## boron subarsenide (B6As)
HSE06 results
HSE06 differential Raman cross section per unit volume of the most intense peak above 50 cm⁻¹: 470.4 10⁻⁹ per cm and steradian
total Raman scattering efficiency above 50 cm⁻¹ (HSE06, LO modes excluded): 1358.5 10⁻⁹ per cm and steradian
area of the most intense Raman band as a percentage of the total spectral area (HSE06): 35 %
frequency of the highest optical mode at Γ calculated with the HSE06 hybrid functional, neglecting LO–TO splitting: 1045 1/cm